* K4Mg3NiF12 (#229): optB86b-vdW+U (remark: doubtful: it includes the strain energy of another functional's geometry) mixing energy relative to KNiF3 and KMgF3 in the Pm-3m structure -2.055 meV/atom